Computed values

Calculations on a W atom (in F5W; bonded to 5 F, and to O of the surface) of the adsorbed product of the step O-H* + WF6 → O-WF5* + HF on SnO2(110) (rutile), hydroxylated, with 4.7 terminal OH/nm² and 4.7 bridging OH/nm² (at a coverage of 0.78/nm²) with r²SCAN+rVV10 (remark: the product may have lower forms) yield a smallest bonded W–F distance of 1.84 Å, a maximum bond distance r_max(W–F) of 1.91 Å, a distance from adsorbate W to the bonded surface O atom of 1.78 Å and a height above the topmost non-hydrogen atom of the adsorbate-free surface of 1.8 Å.